C [Fmmm, #69], 2D sheet, 1 monolayer
functional: AIREBO (force field)
remark: doubtful: it includes the strain energy of another functional's geometry
energy of cleavage: 0.3 J m-2

CdSnTe2 [R-3m, #166]
functional: DFT-PBEsol
lattice parameter along the a axis: 4.353 Å
lattice parameter c: 20.98 Å
volumetric mass density: 7.039 g/cc
nearest-neighbor distance averaged over all atoms: 3.037 Å
separation of the closest pair of atoms: 3.011 Å

ordered W0.25Mo0.75S2 [P-6m2, #187], neutral native W interstitial (W_i), 48-atom supercell
functional: DFT-PBEsol
remark: doubtful: the moment doesn't fit the electron count, so bands are partly filled on this k-mesh
total spin moment ms of the cell: 1.5 Bohr magnetons
largest local magnetic moment (spin contribution): 1.513 Bohr magnetons

trigonal BaSi2 [P-3m1], (11-20) surface, 10.1 Å film
functional: DFT-PBEsol
surface energy: 0.6 J m-2

corundum-type Ga2O3(0001) surface, 6.7 Å thick
functional: DFT-PBEsol
ionization potential (IP): 7.2 eV

SnInAu2(100) surface [Pmn21, #31], 4.0 Å thick
functional: DFT-PBEsol
remark: doubtful
DOS within ~0.2 eV of EF: 0.362 states/eV per atom

TeSe [P4/mmm], (110) surface, 14.3 Å film
functional: DFT-PBEsol
nearest-neighbor distance averaged over all atoms: 2.829 Å
slab thickness d between the centres of the outermost atoms: 11.66 Å
separation of the closest pair of atoms: 2.711 Å

ZnCu2(001) surface [Cmcm, #63], 9.2 Å thick
functional: DFT-PBEsol
WF: 4.6 eV

B2 AlIr(110) surface [Pm-3m, #221], 6.3 Å thick
functional: DFT-PBEsol
WF: 5.1 eV

Cd3SeTe2(010) surface [Imm2, #44], 13.5 Å thick
functional: DFT-PBEsol
computed band gap: 1.1 eV

ZrSnS4 [P2/m], sheet, 1 layer
functional: DFT (LDA)
CBM depth below vacuum: 6.6 eV

SnIn, (010)-oriented slab, thickness ≈ 10 Å, indexed as {110} in the underlying cubic cell, Cd substituted for the outermost In
functional: DFT-PBEsol
WF: 4.1 eV